First-principles data

Task: estimate the DFT-PBEsol result for the band of the Si-O stretch of O bonded to Hf and Si (mixed with the Hf-O stretch of O bonded to Hf and Si; one mode per cell) at the reacting site before the step O-HfI3* + H2O → O-HfI2(OH)* + HI (earlier: HfI4 binds at O-H and loses I as HI) on α-cristobalite SiO2(101) with a single-silanol density of 4.9 nm⁻² (1.6 nm² per periodic cell) (remark: not checked against measurements; rough, from few k-points).
Answer: IR band intensity per simulation cell (sum over both field directions parallel to the surface) 270 km/mol

Q: What does DFT-PBEsol give for the band of the Si-H stretch of SiH bonded to Ge and two Si (one mode per cell) at the reacting site after the step B2H6(g) → BH3* + BH3(g) (at two bonded surface atoms (bare Ge and bare Ge)) on otherwise H-covered Si(110) (1.3 nm² cell) (remark: not checked against measurements; the product may have lower forms; rough, from few k-points)?
A: The IR band intensity per simulation cell (sum over both field directions parallel to the surface) is 62 km/mol.

Q: What does r2SCAN+rVV10 give for the band of the Si-C stretch of CH3 bonded to Si (the lower in wavenumber of 2 such; one mode per cell) at the reacting site after the step N-H* + SiMe2(NMe2)2 → N-SiMe(NMe2)2* + CH4 on β-Si3N4(0001) with 6.0 NH2/nm² and 6.0 NH/nm² (1.5 nm² per periodic cell) (remark: not checked against measurements; the product may have lower forms)?
A: The IIR per cell (E ⊥ surface) is 4.5 km/mol.